| compound | space group | system | theory | result |
|---|---|---|---|---|
| (10-10) GaMg2 surface | P-62m | d_slab = 18.7 Å | r2SCAN | mean nearest-neighbour distance 2.888 Å; slab thickness d between the centres of the outermost atoms 17.18 Å; shortest interatomic distance 2.784 Å |
| TiCl2 (titanium(II) chloride) | R3m | atomically thin sheet, 2 monolayers | LDA | hole effective mass (harmonic mean over directions) 0.618 m0 |
| InZnZr2 | - | film with its surfaces parallel to the (100) planes, film thickness ca. 11 Å, Miller indices {110} in the underlying tetragonal lattice, Ga substitution at the outermost In positions | HSE03 | calculated bandgap energy 0.00 eV |
| (10-10) CeLi3Sb2 surface | P-3m1 | d_slab = 7.9 Å | HSE06 | maximum local spin moment 1.000 μB |